Computed values

Ti₃Cd₂ [R3̄m]
functional: DFT-PBEsol
remark: without LO-TO splitting
highest-frequency Γ mode without LO–TO splitting: 214 cm-1

BiSeCl [P3m1]
functional: PET-OMat-S+D3(BJ) (machine-learned potential)
remark: without LO-TO splitting
highest-frequency Γ mode without LO–TO splitting: 192 cm-1

ordered Sc₀.₂₅Ga₀.₅Al₀.₂₅N [P2/m]
functional: DFT-PBEsol
remark: without LO-TO splitting
highest-frequency Γ mode without LO–TO splitting: 701 cm-1

SnGeSi₄ [P3m1]
functional: GFN1-xTB (tight binding)
remark: without LO-TO splitting
highest-frequency Γ mode without LO–TO splitting: 467 cm-1

MgPtPd₂ [P4/mmm], biaxially strained by -2% in the (001) plane
functional: DFT-PBEsol
remark: without LO-TO splitting
highest-frequency Γ mode without LO–TO splitting: 287 cm-1

SnSeTe [C2/m], constrained to the PtSeTe lattice
functional: PET-OMat-S (machine-learned potential)
remark: without LO-TO splitting
highest-frequency Γ mode without LO–TO splitting: 201 cm-1

ordered AlP₀.₅Sb₀.₅ [R3m], at 4 GPa
functional: DFT-r2SCAN
remark: without LO-TO splitting
highest-frequency Γ mode without LO–TO splitting: 447 cm-1

CoWF₆ [R3̄]
functional: DFT-r2SCAN
remark: without LO-TO splitting
highest-frequency Γ mode without LO–TO splitting: 606 cm-1